r2SCAN meta-GGA gives PtRh2Mg3 in Cmmm, orthorhombic an average Bader volume of Mg of 5.1 Å³, an average Bader volume of Rh of 24.1 Å³ and an average Bader volume of Pt of 26.1 Å³.